Simulation summary

Within LAK on r2SCAN geometries, an O atom (bonded to 3 In and 1 Zn; 3.18 Å from the defect) at interstitial H (charge +1; as a hydroxyl; nearest metals In at 2.6 Å, In at 2.6 Å, In at 2.6 Å, In at 2.8 Å and Zn at 2.8 Å) in amorphous InZnO_x (In/Zn = 5/1) (remark: such values missed their lab check; a learned potential made the glass; includes a lasting rearrangement of the glass) is found to have a ¹⁷O QCC (C_Q) of -2.19 MHz.
Within r²SCAN, an O atom (bonded to 4 Zn; 2.97 Å from the defect) (the higher in coupling of 2 such) at an O vacancy holding one H (charge +1; as H on metal; the missing O was bonded to 4 Zn; nearest metals Zn at 1.9 Å, Zn at 2.0 Å, Zn at 2.0 Å, Zn at 2.6 Å and In at 3.0 Å) in amorphous InZnO_x (In/Zn = 1/5) (remark: such values missed their lab check; a learned potential made the glass) is found to have a ¹⁷O QCC (C_Q) of 1.27 MHz and an EFG asymmetry parameter η of 0.64.
An O atom (bonded to 2 In and 2 Ga; 2.77 Å from the defect) at an O vacancy (charge +2; the missing O was bonded to 1 In and 2 Ga; nearest metals Ga at 2.4 Å, In at 2.5 Å, Ga at 3.4 Å, In at 3.4 Å and Ga at 3.4 Å) in non-crystalline In–Ga–Zn oxide with [In]:[Ga]:[Zn] = 2:3:1 was studied in HSE06 on r2SCAN geometries (remark: such values missed their lab check; a learned potential made the glass; includes a lasting rearrangement of the glass; the sign means little, as η is near 1), where its ¹⁷O QCC (C_Q) equals 2.70 MHz.
An O atom (bonded to 3 Ga at 1.82 to 1.99 Å) in amorphous GaZnO_x (Ga/Zn = 5/1) (defect-free, quenched sample 6) was studied in LAK on r2SCAN geometries (remark: such values missed their lab check; a learned potential made the glass; the sign means little, as η is near 1), where its ¹⁷O QCC (C_Q) equals -3.99 MHz.
An O atom (bonded to 3 Ga; 2.47 Å from the defect) at interstitial H (charge +1; as a hydroxyl; nearest metals Ga at 2.5 Å, Ga at 2.5 Å, Ga at 2.7 Å, Ga at 2.9 Å and Ga at 3.1 Å) in amorphous Ga2O3 (a-Ga2O3) was studied in r²SCAN (remark: such values missed their lab check; a learned potential made the glass), where its ¹⁷O QCC (C_Q) equals 5.76 MHz and its EFG asymmetry parameter η equals 0.52.
An O atom (bonded to 3 In and 1 Ga; 3.54 Å from the defect) at interstitial H (charge +1; as a hydroxyl; nearest metals In at 2.6 Å, In at 2.6 Å, In at 2.6 Å, In at 2.8 Å and In at 3.2 Å) in amorphous InGaO_x (In/Ga = 3/1) was studied in LAK on r2SCAN geometries (remark: such values missed their lab check; a learned potential made the glass; includes a lasting rearrangement of the glass), where its ¹⁷O QCC (C_Q) equals 2.93 MHz.
Within LAK on r2SCAN geometries, an O atom (bonded to 1 Ga and 2 Zn; 3.38 Å from the defect) at an O vacancy (charge 0; the missing O was bonded to 1 Ga and 3 Zn; nearest metals Zn at 1.4 Å, Ga at 1.7 Å, Zn at 1.9 Å, Zn at 2.4 Å and Zn at 3.4 Å) in amorphous GaZnO_x (Ga/Zn = 1/2) (remark: such values missed their lab check; a learned potential made the glass) is found to have a ¹⁷O QCC (C_Q) of 4.41 MHz.
An O atom (bonded to 1 In and 2 Zn at 1.91 to 2.07 Å) in amorphous In-Ga-Zn oxide (In:Ga:Zn = 2:1:2) (defect-free, quenched sample 7) was studied in r2SCAN with semicore states (remark: such values missed their lab check; a learned potential made the glass), where its ¹⁷O QCC (C_Q) equals 4.96 MHz.
Within HSE06 on r2SCAN geometries, an O atom (bonded to 3 In and 1 Zn; 2.98 Å from the defect) at an O vacancy with one H 2.9 Å away (charge -1; as H on metal; the missing O was bonded to 3 In; the metals nearest to the vacant site are In at 1.9 Å, In at 1.9 Å, In at 2.0 Å, Zn at 2.9 Å and Ga at 3.5 Å) in non-crystalline InGaZnO4 formed by cooling at 3 kelvin per picosecond (remark: such values missed their lab check; a learned potential made the glass; metals trap two of the electrons, and in HSE06 such forms are almost never as stable as charge +1; includes a lasting rearrangement of the glass) is found to have a ¹⁷O QCC (C_Q) of -3.59 MHz.
An O atom (bonded to 3 In and 1 Ga; 3.99 Å from the defect) at an O vacancy (charge 0; the missing O was bonded to 4 In; nearest metals In at 1.8 Å, In at 1.9 Å, In at 2.4 Å, In at 2.5 Å and Ga at 3.5 Å) in amorphous InGaO_x (In/Ga = 2/1) was studied in LAK on r2SCAN geometries (remark: such values missed their lab check; a learned potential made the glass), where its ¹⁷O QCC (C_Q) equals -2.79 MHz.
An O atom (bonded to 4 In at 2.12 to 2.25 Å) in amorphous InZnO_x (In/Zn = 2/1) (defect-free, quenched sample 8) was studied in r2SCAN with semicore states (remark: such values missed their lab check; a learned potential made the glass), where its ¹⁷O QCC (C_Q) equals -2.76 MHz.
An O atom (bonded to 2 In and 1 Ga; 3.93 Å from the defect) at interstitial H (charge -1; as a hydroxyl; nearest metals Zn at 2.3 Å, In at 2.5 Å, Zn at 2.5 Å, In at 2.7 Å and In at 3.0 Å) in amorphous In-Ga-Zn oxide (In:Ga:Zn = 3:1:1) was studied in r²SCAN (remark: such values missed their lab check; a learned potential made the glass; metals trap two of the electrons, and in HSE06 such forms are almost never as stable as charge +1), where its ¹⁷O QCC (C_Q) equals -3.85 MHz and its EFG asymmetry parameter η equals 0.77.
Within r2SCAN with semicore states, an O atom (bonded to 3 Ga at 1.83 to 2.17 Å) in amorphous InGaO_x (In/Ga = 1/5) (defect-free, quenched sample 4) (remark: such values missed their lab check; a learned potential made the glass) is found to have a ¹⁷O QCC (C_Q) of 4.78 MHz.
An O atom (bonded to 1 In and 2 Ga at 1.78 to 2.17 Å) in non-crystalline In–Ga–Zn oxide with [In]:[Ga]:[Zn] = 1:4:1 (defect-free, quenched sample 7) was studied in LAK on r2SCAN geometries (remark: such values missed their lab check; a learned potential made the glass), where its ¹⁷O QCC (C_Q) equals 4.49 MHz.
Within LAK on r2SCAN geometries, an O atom (bonded to 3 Ga; 2.88 Å from the defect) at an O vacancy (charge 0; the missing O was bonded to 1 Ga and 2 Zn; nearest metals Ga at 1.4 Å, Zn at 1.5 Å, Zn at 1.8 Å, Ga at 3.3 Å and Ga at 3.4 Å) in amorphous GaZnO_x (Ga/Zn = 1/1) (remark: such values missed their lab check; a learned potential made the glass) is found to have a ¹⁷O QCC (C_Q) of 5.26 MHz.
Within LAK on r2SCAN geometries, an O atom (bonded to 4 Zn; 3.10 Å from the defect) at an O vacancy holding two H (charge +2; as one H on metal and a hydroxyl; the missing O was bonded to 4 Zn; nearest metals Zn at 1.9 Å, Zn at 1.9 Å, Zn at 2.3 Å, Zn at 2.9 Å and Zn at 3.1 Å) in amorphous GaZnO_x (Ga/Zn = 1/5) (remark: such values missed their lab check; a learned potential made the glass) is found to have a ¹⁷O QCC (C_Q) of 2.68 MHz.
An O atom (bonded to 1 In and 2 Zn; 2.98 Å from the defect) at an O vacancy holding one H (charge -1; as H on metal; the missing O was bonded to 1 In and 3 Zn; nearest metals Zn at 2.0 Å, Zn at 2.2 Å, In at 2.2 Å, Zn at 2.4 Å and Zn at 3.2 Å) in amorphous In-Ga-Zn oxide (In:Ga:Zn = 2:1:3) was studied in LAK on r2SCAN geometries (remark: such values missed their lab check; a learned potential made the glass; it may ionize in a larger cell; metals trap two of the electrons, and in HSE06 such forms are almost never as stable as charge +1; the sign means little, as η is near 1), where its ¹⁷O QCC (C_Q) equals -3.30 MHz.
Within LAK on r2SCAN geometries, an O atom (bonded to 4 In; 3.38 Å from the defect) at interstitial H (charge +1; as a hydroxyl; nearest metals In at 2.7 Å, In at 2.7 Å, In at 2.7 Å, In at 3.2 Å and In at 3.8 Å) in amorphous In2O3 (remark: such values missed their lab check; a learned potential made the glass; the structure isn't a minimum in HSE06) is found to have a ¹⁷O QCC (C_Q) of -1.66 MHz.
An O atom (bonded to 1 In, 1 Ga and 1 Zn; 3.00 Å from the defect) at interstitial H (charge -1; as a hydroxyl; nearest metals Ga at 2.5 Å, Ga at 2.6 Å, Ga at 2.6 Å, In at 2.8 Å and In at 2.8 Å) in amorphous In-Ga-Zn oxide (In:Ga:Zn = 3:2:1) was studied in LAK on r2SCAN geometries (remark: such values missed their lab check; a learned potential made the glass; it may ionize in a larger cell; metals trap two of the electrons, and in HSE06 such forms are almost never as stable as charge +1; includes a lasting rearrangement of the glass), where its ¹⁷O QCC (C_Q) equals 6.15 MHz.
An O atom (bonded to 1 In, 1 Ga and 1 Zn at 1.82 to 2.04 Å) in amorphous In-Ga-Zn oxide (In:Ga:Zn = 1:2:1) (defect-free, quenched sample 6) was studied in r2SCAN with semicore states (remark: such values missed their lab check; a learned potential made the glass), where its ¹⁷O QCC (C_Q) equals 5.60 MHz.
Within LAK on r2SCAN geometries, an O atom (bonded to 3 Zn at 1.87 to 1.90 Å) in amorphous InZnO_x (In/Zn = 1/3) (defect-free, quenched sample 6) (remark: such values missed their lab check; a learned potential made the glass) is found to have a ¹⁷O QCC (C_Q) of 3.95 MHz.
Within r²SCAN, an O atom (bonded to 2 In and 1 Zn; 2.66 Å from the defect) at an O vacancy holding one H (charge -1; as H on metal; the missing O was bonded to 3 In; nearest metals In at 2.0 Å, In at 2.1 Å, In at 2.3 Å, In at 3.1 Å and In at 3.3 Å) in non-crystalline In–Ga–Zn oxide with [In]:[Ga]:[Zn] = 4:1:1 (remark: such values missed their lab check; a learned potential made the glass; metals trap two of the electrons, and in HSE06 such forms are almost never as stable as charge +1; includes a lasting rearrangement of the glass) is found to have a ¹⁷O QCC (C_Q) of 6.20 MHz and an EFG asymmetry parameter η of 0.18.
Within HSE06 on r2SCAN geometries, an O atom (bonded to 2 In and 2 Zn; 3.76 Å from the defect) at an O vacancy (charge 0; the missing O was bonded to 5 Zn; nearest metals Zn at 1.7 Å, Zn at 1.8 Å, Zn at 2.0 Å, Zn at 2.1 Å and Zn at 2.5 Å) in amorphous InZnO_x (In/Zn = 1/2) (remark: such values missed their lab check; a learned potential made the glass; it may ionize in a larger cell) is found to have a ¹⁷O QCC (C_Q) of 2.27 MHz.
An O atom (bonded to 2 In and 2 Ga; 3.68 Å from the defect) at an O vacancy holding two H (charge +2; as one H on metal and a hydroxyl; the missing O was bonded to 1 In and 2 Ga; nearest metals Ga at 1.9 Å, In at 2.2 Å, Ga at 2.5 Å, Ga at 2.8 Å and Ga at 3.6 Å) in amorphous InGaO_x (In/Ga = 1/2) was studied in LAK on r2SCAN geometries (remark: such values missed their lab check; a learned potential made the glass), where its ¹⁷O QCC (C_Q) equals -1.81 MHz.